Calculated properties

Formula	Case	Functional	Remark	Ionic polarization from formal charges [μC/cm²]
perovskite SrTiO3 with 1 V_Ti + 2 V_O per 4 f.u.	lowest arrangement found, stress-free, space group P1, pseudocubic axes a ≤ b ≤ c	r2SCAN+rVV10	not checked against measurements; functionals disagree on whether it's polar; the cell is polar, so this may be a frozen ferroelectric's response; omits the quantum motion that keeps real SrTiO3 non-polar; includes local shifts around the defects	16.2
anatase TiO2:La,Ta (1 La and 1 Ta at Ti sites, 16-formula-unit cell)	lowest arrangement found, stress-free, space group C2, the ideal anatase cell's axes a ≤ b	LDA	not checked against measurements; the cell is polar, so this may be a frozen ferroelectric's response; includes local shifts around the defects	3.2
anatase TiO2 with 1 S for O in 8 formula units	stress-free, space group Cm, the ideal anatase cell's axes a ≤ b	LDA	not checked against measurements; functionals give different space groups; the cell is polar, so this may be a frozen ferroelectric's response; includes local shifts around the defects	14.2
perovskite-type SrHfO3 with 2 Ga on the Hf sublattice and 1 vacancy on the O sublattice per 8 formula units	lowest arrangement found, stress-free, space group Amm2, pseudocubic axes a ≤ b ≤ c	GGA-PBEsol	not checked against measurements; the cell is polar, so this may be a frozen ferroelectric's response; its symmetry isn't settled; includes local shifts around the defects	1.2
Mg/La co-doped SrTiO3 perovskite (1 Mg replacing Ti and 2 La replacing Sr per 8 f.u.)	lowest arrangement found, stress-free, space group P1, pseudocubic axes a ≤ b ≤ c	r2SCAN+rVV10	not checked against measurements; functionals disagree on how polar it is; the cell is polar, so this may be a frozen ferroelectric's response; omits the quantum motion that keeps real SrTiO3 non-polar; includes local shifts around the defects	8.0
rutile TiO2 codoped with 1 La_Ti and 1 Sb_Ti per 8 f.u.	lowest arrangement found, stress-free, space group C2, the ideal rutile cell's axes a ≤ b	GGA-PBEsol	not checked against measurements; the rutile cell is partly reconstructed; functionals give different forms of the rutile cell; the cell is polar, so this may be a frozen ferroelectric's response; undoped rutile TiO2 comes out much too soft; includes local shifts around the defects	6.1
(110) SrTiO3/SrHfO3 perovskite SL	1 and 1 cation planes in turn, stress-free, space group P21, pseudocubic axes a ≤ b	GGA-PBEsol	not checked against measurements; the cell is polar, so this may be a frozen ferroelectric's response; omits the quantum motion that keeps real SrTiO3 non-polar	15.3
periodic (110) heterostructure of rutile-structured TiO2 and ZrO2	1 and 3 cation planes in turn, stress-free, space group Pm, the ideal rutile cell's axes a ≤ b	r2SCAN+rVV10	not checked against measurements; the cell is polar, so this may be a frozen ferroelectric's response; undoped rutile TiO2 comes out much too soft	8.5